DFT results

r2SCAN on HSE06 geometries gives Cu on Zn's site next to S on O's site in wurtzite ZnO (space group P63mc) (charge +1, spin 1, about Cs symmetry, nucleus: Cu with 3 O at 1.88 to 1.90 Å and 1 S at 2.24 Å, part of the defect and with the most spin) (remark: transition-metal guests' couplings missed their lab check; another electronic state than HSE06's; much of the isotropic part may be the PAW potential's error; the orbital term is left out, and may be large) a ⁶³Cu isotropic hyperfine constant of -173 MHz. DFT-HSE06 gives the (Ca_Hf–Cu_i) defect complex in m-HfO2 (charge 0, spin 1/2, about C1 symmetry, nucleus: Cu with 4 O at 1.90 to 1.94 Å, 1 Ca at 2.52 Å and 1 Hf at 2.58 Å, part of the defect and with the most spin) (remark: transition-metal guests' couplings missed their lab check; much of the isotropic part may be the PAW potential's error; the orbital term is left out, and may be large) a ⁶³Cu isotropic hyperfine constant of -367 MHz. PBEsol on HSE06 geometries predicts that a Cu-on-B substitution in BN (space group #216) (charge -1, spin 1/2, about Cs symmetry, nucleus: Cu with 4 N at 1.81 to 1.82 Å, part of the defect and with the most spin) (remark: transition-metal guests' couplings missed their lab check; much of the isotropic part may be the PAW potential's error; the orbital term is left out, and may be large) has a ⁶³Cu isotropic hyperfine constant of -110 MHz.